DFT results

Q: What does LDA+U give for TiSiO$_4$ (titanium orthosilicate) (No. 186) (remark: doubtful: the cell's symmetry or starting geometry may have kept it from a lower structure)?
A: The mean atomic volume is 20.6 Å³ per atom.

Task: estimate the PBEsol result for PbSi$_4$CGe$_4$ (No. 160).
Answer: formation energy from the elements 0.37 eV per atom